First-principles data

HSEsol predicts that Ba12Zn11PdZr2S28 (Fmm2, No. 42) has an average volume per atom of 24 A^3/atom.